According to r²SCAN+rVV10, the band of the bend of OH bonded to Si (mixed with the Si-O stretch of OH bonded to Si; motion of the slab's own bonds; 2 modes per cell) at the reacting site before the step O-H* + MoCl5 → O-MoCl4* + HCl on α-cristobalite SiO2(101) slab bearing 4.9 single silanols (≡Si-OH) per square nanometer of surface (1.6 nm² cell) has an assigned motion's contribution to the vibrational band of 60 %.